First-principles data

[DFT (PBE)] AgBS2 in I-42d: hole mass (harmonic mean over directions) = 0.831 m_e
[DFT (PBEsol)] K6Cl5Br in Cmmm: formation energy = -1.9 eV/atom
[revPBE] ordered Hf0.5Zr0.5N in P-3m1, P-3m1-ordered, unlike-pair fraction 25%: volume = 12 Å³/atom
[PET-MAD-S 1.6 (machine-learned potential)] thorium vanadium boride ThVB4 in Cmmm: bulk modulus = 183 GPa